Simulation summary

transition-state theory on r2SCAN+rVV10 (no better than guessing on published processes) run on bare molybdenum(110) versus amorphous Ta₂O₅, OH coverage 4.7 nm⁻², initial uptake of MoCl5 after the inhibitor pyridine (100 Pa; a layer with a one-molecule gap in each cell wherever it stays), under 10 Pa of precursor (remark: this method missed its lab check on sticking probabilities; first steps on ideal surfaces, not a film's selectivity; one patch of a glass that a learned potential made; the slab has a lower form; this approach missed its lab check on selectivity; uptake on Mo(110) may be too high; uptake on Ta2O5 may be too high) finished: log10 of the uptake rate on Mo(110) over that on Ta2O5 (250 °C) = 0.0, log10 of the uptake rate on Mo(110) over that on Ta2O5 (400 °C) = 0.0, log10 of the uptake rate on Mo(110) over that on Ta2O5 (550 °C) = 0.0